[HSE] rhombohedral Zr3NbN4 (space group R-3m), substitutional molybdenum on the niobium site (MoNb), 1 in 4: density of states within about 0.4 eV of the Fermi energy = 0.283 states/eV per atom
[mBEEF] tetragonal Nb3B2 (space group P4/mbm), substitutional scandium on the niobium site (ScNb) (6-fold site), 1 in 18: density of states within about 0.4 eV of the Fermi energy = 0.357 states/eV per atom
[r²SCAN] monoclinic YNi11Si (space group C2/m), neutral interstitial nitrogen atom (N_i), 26-atom cell: density of states within about 0.4 eV of the Fermi energy = 1.008 states/eV per atom, DOS spin polarization near EF = -53.13 %, total magnetization of the cell = 9.583 Bohr magnetons, highest spin magnetic moment among all atomic sites = 0.667 Bohr magnetons
[HISS] Y2Rh3GaGe4 (space group P-4m2), neutral Ga-on-Rh antisite (5-fold site), 30-atom cell: density of states within about 0.4 eV of the Fermi energy = 0.281 states/eV per atom
[r²SCAN] Ca4Zr3TaN8 (space group R-3m), W substituting for Zr, 1 in 6: density of states within about 0.4 eV of the Fermi energy = 0.205 states/eV per atom
[GGA-PBEsol] tetragonal WPd3 (space group I4/mmm), substitutional lithium on the palladium site (LiPd) (site 2 of 2), 3.7% Li: density of states within about 0.4 eV of the Fermi energy = 0.656 states/eV per atom
[HSE] B2 VRu, substitutional zinc on the vanadium site (Zn_V), 1 in 16: density of states within about 0.4 eV of the Fermi energy = 0.907 states/eV per atom
[r2SCAN+D3(BJ)-ATM+SOC] triclinic ordered HfS0.25SeTe0.75 (space group P1), neutral vacant hafnium site (VHf) (next to 2 S and 4 Se), 24-atom cell (remark: doubtful: the cell, or its vacuum, may be too small for this result): density of states within about 0.4 eV of the Fermi energy = 0.335 states/eV per atom
[r2SCAN+SOC] orthorhombic Ta6W5Ru (space group Immm), neutral vacant tungsten site (VW) (site 1 of 3), 24-atom cell: density of states within about 0.4 eV of the Fermi energy = 0.649 states/eV per atom
[GGA-PBEsol] cubic BaAu4Bi (space group F-43m), substitutional gallium on the gold site (GaAu), 1 in 16: density of states within about 0.4 eV of the Fermi energy = 0.268 states/eV per atom
[GGA-PBEsol] cubic MoPtNi4 (space group F-43m), neutral vacant platinum site (VPt), 24-atom cell: density of states within about 0.4 eV of the Fermi energy = 1.030 states/eV per atom
[r²SCAN] rhombohedral Fe4CoGe2 (space group R-3m), neutral vacant germanium site (VGe), 28-atom cell: density of states within about 0.4 eV of the Fermi energy = 0.669 states/eV per atom, DOS spin polarization near EF = -44.14 %, highest spin magnetic moment among all atomic sites = 2.884 Bohr magnetons
[BEEF-vdW] V6RhCo (space group Pm-3): density of states within about 0.4 eV of the Fermi energy = 1.058 states/eV per atom
[GGA-PBEsol] hexagonal Sc3Ru2In3 (space group P-62m): density of states within about 0.4 eV of the Fermi energy = 0.693 states/eV per atom
[GGA-PBEsol] cubic FeIr3 (space group Pm-3m), substitutional molybdenum on the iron site (MoFe), 11.1% Mo: density of states within about 0.4 eV of the Fermi energy = 1.160 states/eV per atom, DOS spin polarization near EF = 13.05 %, total magnetization of the cell = 22.61 Bohr magnetons, highest spin magnetic moment among all atomic sites = 2.623 Bohr magnetons
[r2SCAN-L] Sc4CNSe2 (space group P2/m), neutral Sc vacancy (next to 2 C and 1 N), 32-atom cell: density of states within about 0.4 eV of the Fermi energy = 0.176 states/eV per atom